rev-vdW-DF2//r2SCAN+rVV10 gives the reaction Si-H* + MoOCl4 → Si-(MoOCl4·H)* on low-cristobalite SiO2(101) carrying 4.9 Si-H moieties per nm² (slab cell with a surface area of 1.63 nm²) (remark: r2SCAN+rVV10 missed its lab check on barriers) an activation barrier (from the adsorbed state) of 1.28 eV and a transition-state energy (relative to the separated reactants) of 0.85 eV. RPBE//r2SCAN+rVV10 predicts that the etch step (*Si)3Si• + SF4(g) → (*Si)3SiF + SF3(g) (the dangling bond taking F from SF4) on Si(111) with one F on each top Si atom (A = 1.15 nm² per surface cell) (remark: r2SCAN+rVV10 missed its lab check on barriers; semilocal DFT tends to lower or remove radicals' barriers) has an activation barrier (from the adsorbed state) of 0.11 eV, a transition-state energy (relative to the separated reactants) of 0.29 eV, a reverse barrier (from the adsorbed products) of 1.87 eV and an overall barrier (largest rise from any state to a later one, desorption included) of 0.29 eV. ωB97M-V//r2SCAN+rVV10 with a CCSD(T) cluster correction gives the reaction N-H* + B2H6 → N-B2H5* + H2 (first ligand exchange) on β-Si3N4(0001) terminated with 6.0 NH2 and 6.0 NH groups per nm² (lateral cell area of 1.50 nm²) (remark: r2SCAN+rVV10 missed its lab check on barriers; a higher saddle may lie on the way; other bonds change too; the saddle covers only a later part of the step) an activation barrier (from the start of the path) of 1.78 eV, a transition-state energy (relative to the separated reactants) of 1.04 eV and a reverse barrier (from the adsorbed products) of 1.76 eV. HSE06-D3(BJ)//r2SCAN+rVV10 gives the reaction CH3* + H* → CH4(g) (recombinative desorption) at the two atoms of the upper terrace's last dimer (Ge-CH3 and Ge-H) on otherwise clean Si(001)-2×1 with rebonded SB steps (4.73 nm² cell) (remark: r2SCAN+rVV10 missed its lab check on barriers; a higher saddle may lie on the way; other bonds change too; the steps were kept buckled, though a level form with spins is lower in some methods; the surface rearranged as it relaxed) an activation barrier of 2.24 eV. HSE06-D3(BJ)//r2SCAN+rVV10 predicts that the reaction O-H* + Hf(NMe2)4 → O-Hf(NMe2)3* + HNMe2 (Hf(NMe2)4 = tetrakis(dimethylamido)hafnium) on hydroxylated monoclinic HfO2(-111), with 2.3 terminal OH and 2.3 bridging OH per nm² (1.31 nm² cell) (remark: r2SCAN+rVV10 missed its lab check on barriers) has an activation barrier (from the adsorbed state) of 0.27 eV and a transition-state energy (relative to the separated reactants) of -2.88 eV. RPBE//r2SCAN+rVV10 predicts that the reaction C3H7O* → C3H6O + H* at a full inhibitor layer of isopropanol (bound by iPrOH → C3H7O* + ½ H2; 3.8 per nm²) on clean Ru(0001) (slab cell with a surface area of 1.57 nm²) (remark: r2SCAN+rVV10 missed its lab check on layers' densities and losses; a higher saddle may lie on the way) has an activation barrier of 0.85 eV. optB88-vdW//r2SCAN+rVV10 predicts that the reaction Mo(cht)(CO)3 → C10H7MoO3* + H* (by C-H scission, on the surface's metal atoms; Mo(cht)(CO)3 = tricarbonyl(cycloheptatriene)molybdenum) at a full inhibitor layer of butanal (bound by butanal → C4H7O* + ½ H2; 5.6 per nm²) on TiN(100) (clean surface) (slab cell with a surface area of 1.78 nm²) (remark: not checked against measurements; a higher saddle may lie on the way; its electronic state is in doubt) has an activation barrier (from the adsorbed state) of 3.97 eV. ωB97M-V//r2SCAN+rVV10 gives the reaction O-H* + Zr(NMe2)4 → O-Zr(NMe2)3* + HNMe2 (Zr(NMe2)4 = tetrakis(dimethylamido)zirconium) on amorphous Al2O3 with 7.2 OH per 100 Å² of surface (slab cell with a surface area of 1.11 nm²) (remark: r2SCAN+rVV10 missed its lab check on barriers; crowded by its periodic images; includes a surface proton's move; one patch of a glass that a learned potential made; the slab has a lower form) an activation barrier (from the adsorbed state) of 0.34 eV. r2SCAN+rVV10 predicts that the reaction N-AlMe2* + NH2 → N-AlMe(CH2)* + NH3 (hydrogen abstraction by a radical; following N-H* + AlMe3 → N-AlMe2* + CH4; the grafted Al is bonded to one N and one NH2 of the surface) on AlN(10-10), with one NH2 on each top Al and one H on each top N (0.93 nm² cell) (remark: not checked against measurements) has an activation barrier (from the adsorbed state) of 0.12 eV, a transition-state energy (relative to the separated reactants) of -0.06 eV, a reverse barrier (from the adsorbed products) of 0.65 eV and an overall barrier (largest rise from any state to a later one, desorption included) of 0.21 eV.